Calculations on Y2GaN3 in P3m1 with PBEsol yield a ΔE_f of -1.1 eV per atom.